## amorphous indium gallium oxide with an atomic In:Ga ratio of 3:1, O atom (bonded to 2 In and 1 Ga at 1.86 to 2.20 Å), pristine, quenched model 7
r²SCAN results
remark: such values missed their lab check; a learned potential made the glass
oxygen-17 quadrupolar coupling C_Q: 5.47 MHz
asymmetry ηQ of the quadrupole coupling tensor: 0.39

## amorphous indium zinc oxide with an atomic In:Zn ratio of 1:2, O atom (bonded to 3 In and 1 Zn; 3.52 Å from the defect) at an O vacancy (charge +2; the missing O was bonded to 4 Zn; nearest metals Zn at 2.0 Å, Zn at 2.1 Å, Zn at 2.3 Å, Zn at 2.5 Å and Zn at 3.5 Å)
LAK on r2SCAN geometries results
remark: such values missed their lab check; a learned potential made the glass; includes a lasting rearrangement of the glass
oxygen-17 quadrupolar coupling C_Q: -2.43 MHz

## amorphous In-Zn oxide (In:Zn = 2:1), O atom (bonded to 4 In; 3.95 Å from the defect) at interstitial H (charge +1; as a hydroxyl; nearest metals Zn at 2.4 Å, In at 2.8 Å, In at 2.8 Å, In at 2.9 Å and In at 3.2 Å)
r²SCAN results
remark: such values missed their lab check; a learned potential made the glass
oxygen-17 quadrupolar coupling C_Q: -2.84 MHz
asymmetry ηQ of the quadrupole coupling tensor: 0.62

## amorphous Ga-Zn oxide (Ga:Zn = 2:1), O atom (bonded to 3 Ga and 1 Zn; 2.95 Å from the defect) at interstitial H (charge -1; as H on metal; nearest metals Ga at 1.5 Å, Zn at 2.4 Å, Ga at 2.5 Å, Ga at 2.9 Å and Ga at 3.3 Å)
HSE06 on r2SCAN geometries results
remark: such values missed their lab check; a learned potential made the glass; usually not the lowest form at this charge
oxygen-17 quadrupolar coupling C_Q: -2.87 MHz

## amorphous indium zinc oxide with an atomic In:Zn ratio of 5:1, O atom (bonded to 3 In and 1 Zn; 3.46 Å from the defect) at interstitial H (charge -1; as a hydroxyl; nearest metals In at 2.6 Å, In at 2.8 Å, In at 2.8 Å, In at 2.8 Å and In at 2.8 Å)
r²SCAN results
remark: such values missed their lab check; a learned potential made the glass; it may ionize in a larger cell; metals trap two of the electrons, and in HSE06 such forms are almost never as stable as charge +1; includes a lasting rearrangement of the glass
oxygen-17 quadrupolar coupling C_Q: 3.47 MHz
asymmetry ηQ of the quadrupole coupling tensor: 0.41

## a-InGaZnO (In:Ga:Zn = 10:1:1), O atom (bonded to 4 In; 1.64 Å from the defect) at an O vacancy (charge +2; the missing O was bonded to 4 In; nearest metals In at 2.1 Å, In at 2.2 Å, In at 2.5 Å, In at 2.7 Å and In at 3.0 Å)
LAK on r2SCAN geometries results
remark: such values missed their lab check; a learned potential made the glass; includes a lasting rearrangement of the glass
oxygen-17 quadrupolar coupling C_Q: 3.50 MHz

## amorphous indium gallium oxide with an atomic In:Ga ratio of 1:5, O atom (bonded to 3 Ga; 3.73 Å from the defect) at an O vacancy with one H 2.2 Å away (charge -1; as H on metal; the missing O was bonded to 3 Ga; the metals nearest to the vacant site are Ga at 1.5 Å, Ga at 1.6 Å, Ga at 2.2 Å, In at 3.2 Å and Ga at 3.4 Å)
LAK on r2SCAN geometries results
remark: such values missed their lab check; a learned potential made the glass; metals trap two of the electrons, and in HSE06 such forms are almost never as stable as charge +1
oxygen-17 quadrupolar coupling C_Q: -3.73 MHz

## amorphous indium gallium oxide with an atomic In:Ga ratio of 2:1, O atom (bonded to 2 In and 1 Ga; 3.07 Å from the defect) at interstitial H (charge -1; as a hydroxyl; nearest metals In at 2.5 Å, Ga at 2.7 Å, In at 2.8 Å, In at 2.8 Å and Ga at 2.9 Å)
HSE06 on r2SCAN geometries results
remark: such values missed their lab check; a learned potential made the glass; it may ionize in a larger cell; metals trap two of the electrons, and in HSE06 such forms are almost never as stable as charge +1; includes a lasting rearrangement of the glass
oxygen-17 quadrupolar coupling C_Q: 5.10 MHz

## amorphous gallium zinc oxide with an atomic Ga:Zn ratio of 1:5, O atom (bonded to 2 Ga and 1 Zn; to 2 Ga and 2 Zn without the defect; 2.92 Å from the defect) at an O vacancy holding one H (charge +1; as H on metal; the missing O was bonded to 2 Ga and 1 Zn; nearest metals Ga at 1.7 Å, Zn at 2.0 Å, Ga at 2.9 Å, Zn at 3.1 Å and Ga at 3.4 Å)
HSE06 on r2SCAN geometries results
remark: such values missed their lab check; a learned potential made the glass; the sign means little, as η is near 1
oxygen-17 quadrupolar coupling C_Q: 4.43 MHz

## a-InGaZnO (In:Ga:Zn = 2:1:3), O atom (bonded to 2 In and 2 Zn at 2.06 to 2.16 Å), pristine, quenched model 4
HSE06 on r2SCAN geometries results
remark: such values missed their lab check; a learned potential made the glass
oxygen-17 quadrupolar coupling C_Q: 6.41 MHz

## amorphous indium zinc oxide with an atomic In:Zn ratio of 1:1, O atom (neighbours Zn at 1.99 Å (which has 4 O), In at 2.13 Å (5 O), In at 2.14 Å (5 O), In at 2.15 Å (5 O); 2.81 Å from the defect) at an O vacancy (charge +2; the missing O was bonded to 3 In and 1 Zn; nearest metals In at 2.0 Å, Zn at 2.2 Å, In at 2.4 Å, In at 2.5 Å and In at 3.5 Å)
HSE06 on r2SCAN geometries results
remark: such values missed their lab check; a learned potential made the glass
oxygen-17 quadrupolar coupling C_Q: 1.55 MHz
asymmetry ηQ of the quadrupole coupling tensor: 0.62

## InGaZnO4 quenched into the amorphous state at 270 K ps⁻¹, O atom (neighbours Ga at 1.92 Å (which has 4 O), Zn at 2.16 Å (4 O), In at 2.16 Å (6 O), In at 2.23 Å (5 O); 1.53 Å from the defect) at an O vacancy (charge +2; the missing O was bonded to 1 In and 2 Ga; nearest metals Ga at 2.0 Å, In at 2.1 Å, In at 2.8 Å, Ga at 3.0 Å and Ga at 3.1 Å)
HSE06 on r2SCAN geometries results
remark: such values missed their lab check; a learned potential made the glass
oxygen-17 quadrupolar coupling C_Q: 1.87 MHz
asymmetry ηQ of the quadrupole coupling tensor: 0.23

## amorphous gallium zinc oxide with an atomic Ga:Zn ratio of 1:2, O atom (bonded to 1 Ga and 2 Zn; to 1 Ga and 3 Zn without the defect; 2.91 Å from the defect) at an O vacancy holding one H (charge -1; as H on metal; the missing O was bonded to 2 Ga and 1 Zn; nearest metals Zn at 1.8 Å, Ga at 1.9 Å, Ga at 2.1 Å, Zn at 2.7 Å and Ga at 3.4 Å)
HSE06 on r2SCAN geometries results
remark: such values missed their lab check; a learned potential made the glass; metals trap two of the electrons, and in HSE06 such forms are almost never as stable as charge +1; the sign means little, as η is near 1
oxygen-17 quadrupolar coupling C_Q: 3.45 MHz

## a-InGaZnO (In:Ga:Zn = 1:1:4), O atom (neighbours Zn at 1.97 Å (which has 3 O), Zn at 1.99 Å (4 O), In at 2.12 Å (6 O), Zn at 2.15 Å (4 O); H at 2.24 Å; 2.04 Å from the defect) at an O vacancy with one H 4.2 Å away (charge -1; as H on metal; the missing O was bonded to 4 Zn; the metals nearest to the vacant site are Zn at 1.5 Å, Zn at 1.7 Å, In at 2.1 Å, Zn at 2.7 Å and Zn at 3.3 Å)
LAK on r2SCAN geometries results
remark: such values missed their lab check; a learned potential made the glass; it may ionize in a larger cell; metals trap two of the electrons, and in HSE06 such forms are almost never as stable as charge +1
oxygen-17 quadrupolar coupling C_Q: 2.03 MHz
asymmetry ηQ of the quadrupole coupling tensor: 0.46

## a-InGaZnO (In:Ga:Zn = 2:3:1), O atom (bonded to 1 In, 2 Ga and 1 Zn; 3.36 Å from the defect) at an O vacancy holding one H (charge -1; as H on metal; the missing O was bonded to 1 In, 1 Ga and 1 Zn; nearest metals In at 1.8 Å, Zn at 2.1 Å, Ga at 2.3 Å, In at 3.2 Å and In at 3.3 Å)
LAK on r2SCAN geometries results
remark: such values missed their lab check; a learned potential made the glass; it may ionize in a larger cell; metals trap two of the electrons, and in HSE06 such forms are almost never as stable as charge +1; includes a lasting rearrangement of the glass; the sign means little, as η is near 1
oxygen-17 quadrupolar coupling C_Q: 2.92 MHz

## a-InGaZnO (In:Ga:Zn = 1:1:2), O atom (bonded to 1 In, 1 Ga and 1 Zn at 1.88 to 2.14 Å), pristine, quenched model 8
r²SCAN results
remark: such values missed their lab check; a learned potential made the glass
oxygen-17 quadrupolar coupling C_Q: 3.45 MHz
asymmetry ηQ of the quadrupole coupling tensor: 0.73

## amorphous gallium zinc oxide with an atomic Ga:Zn ratio of 1:1, O atom (bonded to 2 Ga and 1 Zn at 1.86 to 2.02 Å), pristine, quenched model 8
r²SCAN results
remark: such values missed their lab check; a learned potential made the glass
oxygen-17 quadrupolar coupling C_Q: 4.61 MHz
asymmetry ηQ of the quadrupole coupling tensor: 0.77

## a-InGaZnO (In:Ga:Zn = 3:2:1), O atom (bonded to 1 In, 1 Ga and 1 Zn at 1.87 to 2.09 Å), pristine, quenched model 6
HSE06 on r2SCAN geometries results
remark: such values missed their lab check; a learned potential made the glass
oxygen-17 quadrupolar coupling C_Q: 6.32 MHz

## amorphous In-Zn oxide (In:Zn = 1:3), O atom (bonded to 4 Zn; 2.69 Å from the defect) at an O vacancy holding two H (charge 0; as two H on metals; the missing O was bonded to 4 Zn; nearest metals Zn at 1.7 Å, Zn at 2.0 Å, Zn at 2.5 Å, Zn at 3.1 Å and Zn at 3.4 Å)
LAK on r2SCAN geometries results
remark: such values missed their lab check; a learned potential made the glass; includes a lasting rearrangement of the glass
oxygen-17 quadrupolar coupling C_Q: -2.90 MHz

## a-InGaZnO (In:Ga:Zn = 1:3:6), O atom (bonded to 2 In and 2 Zn; 2.72 Å from the defect) (the higher in coupling of 2 such) at an O vacancy holding two H (charge 0; as two H on metals; the missing O was bonded to 3 In and 1 Zn; nearest metals Zn at 2.3 Å, In at 2.3 Å, In at 2.4 Å, In at 2.5 Å and In at 3.0 Å)
LAK on r2SCAN geometries results
remark: such values missed their lab check; a learned potential made the glass
oxygen-17 quadrupolar coupling C_Q: 3.02 MHz

## a-InGaZnO (In:Ga:Zn = 2:1:2), O atom (bonded to 1 In and 2 Ga; 2.95 Å from the defect) at an O vacancy with one H 2.9 Å away (charge -1; as H on metal; the missing O was bonded to 2 Ga and 1 Zn; the metals nearest to the vacant site are In at 2.1 Å, In at 2.1 Å, Zn at 2.2 Å, Zn at 3.3 Å and Ga at 3.4 Å)
LAK on r2SCAN geometries results
remark: such values missed their lab check; a learned potential made the glass; it may ionize in a larger cell; metals trap two of the electrons, and in HSE06 such forms are almost never as stable as charge +1; includes a lasting rearrangement of the glass
oxygen-17 quadrupolar coupling C_Q: 4.55 MHz

## amorphous In-Ga-Zn oxide (In:Ga:Zn = 4:1:1), O atom (bonded to 2 In and 1 Ga; 2.86 Å from the defect) at interstitial H (charge +1; as a hydroxyl; nearest metals Zn at 2.4 Å, Zn at 2.5 Å, In at 2.6 Å, Ga at 2.6 Å and Ga at 2.8 Å)
HSE06 on r2SCAN geometries results
remark: such values missed their lab check; a learned potential made the glass
oxygen-17 quadrupolar coupling C_Q: 4.50 MHz

## amorphous In-Ga oxide (In:Ga = 1:2), O atom (bonded to 1 In and 2 Ga; 2.84 Å from the defect) at an O vacancy holding one H (charge +1; as H on metal; the missing O was bonded to 1 In and 2 Ga; nearest metals Ga at 1.7 Å, In at 2.0 Å, Ga at 2.6 Å, Ga at 3.3 Å and In at 3.4 Å)
r²SCAN results
remark: such values missed their lab check; a learned potential made the glass
oxygen-17 quadrupolar coupling C_Q: 5.36 MHz
asymmetry ηQ of the quadrupole coupling tensor: 0.78

## amorphous In-Ga-Zn oxide (In:Ga:Zn = 1:4:1), O atom (bonded to 1 In, 1 Ga and 1 Zn; 3.86 Å from the defect) at an O vacancy (charge +2; the missing O was bonded to 3 Ga; nearest metals Ga at 1.7 Å, Ga at 2.3 Å, Ga at 2.3 Å, Ga at 3.4 Å and Ga at 3.6 Å)
HSE06 on r2SCAN geometries results
remark: such values missed their lab check; a learned potential made the glass
oxygen-17 quadrupolar coupling C_Q: 5.54 MHz

## a-InGaZnO (In:Ga:Zn = 5:1:6), O atom (bonded to 1 In, 1 Ga and 1 Zn; 3.03 Å from the defect) at an O vacancy holding one H (charge +1; as H on metal; the missing O was bonded to 2 In and 2 Zn; nearest metals Zn at 2.0 Å, In at 2.1 Å, In at 2.1 Å, Ga at 3.7 Å and Ga at 3.7 Å)
HSE06 on r2SCAN geometries results
remark: such values missed their lab check; a learned potential made the glass; includes a lasting rearrangement of the glass
oxygen-17 quadrupolar coupling C_Q: 3.47 MHz

## a-InGaZnO (In:Ga:Zn = 3:1:1), O atom (bonded to 1 Ga and 2 Zn at 1.81 to 1.94 Å), pristine, quenched model 5
r²SCAN results
remark: such values missed their lab check; a learned potential made the glass
oxygen-17 quadrupolar coupling C_Q: 4.78 MHz
asymmetry ηQ of the quadrupole coupling tensor: 0.34

## amorphous gallium zinc oxide with an atomic Ga:Zn ratio of 5:1, O atom (bonded to 3 Ga at 1.86 to 1.88 Å), pristine, quenched model 7
r²SCAN results
remark: such values missed their lab check; a learned potential made the glass
oxygen-17 quadrupolar coupling C_Q: 6.17 MHz
asymmetry ηQ of the quadrupole coupling tensor: 0.33

## a-InGaZnO (In:Ga:Zn = 1:2:1), O atom (bonded to 2 Ga and 1 Zn; 1.91 Å from the defect) at interstitial H (charge -1; as a hydroxyl; nearest metals Zn at 2.3 Å, Zn at 2.4 Å, Ga at 2.6 Å, Zn at 2.8 Å and Ga at 3.1 Å)
LAK on r2SCAN geometries results
remark: such values missed their lab check; a learned potential made the glass; metals trap two of the electrons, and in HSE06 such forms are almost never as stable as charge +1
oxygen-17 quadrupolar coupling C_Q: -3.77 MHz

## amorphous indium zinc oxide with an atomic In:Zn ratio of 1:5, O atom (neighbours Zn at 1.91 Å (which has 4 O), Zn at 1.98 Å (5 O), Zn at 2.05 Å (5 O), In at 2.21 Å (6 O); 3.62 Å from the defect) at an O vacancy holding two H (charge 0; as two H on metals; the missing O was bonded to 2 In and 2 Zn; nearest metals Zn at 1.9 Å, In at 2.2 Å, In at 2.5 Å, Zn at 2.7 Å and Zn at 3.6 Å)
r²SCAN results
remark: such values missed their lab check; a learned potential made the glass
oxygen-17 quadrupolar coupling C_Q: -2.65 MHz
asymmetry ηQ of the quadrupole coupling tensor: 0.48

## a-InGaZnO (In:Ga:Zn = 2:1:1), O atom (bonded to 2 In and 2 Zn; 3.15 Å from the defect) at an O vacancy (charge 0; the missing O was bonded to 1 In and 2 Ga; nearest metals Ga at 1.1 Å, Ga at 1.7 Å, In at 2.6 Å, In at 3.0 Å and Zn at 3.3 Å)
HSE06 on r2SCAN geometries results
remark: such values missed their lab check; a learned potential made the glass
oxygen-17 quadrupolar coupling C_Q: 3.84 MHz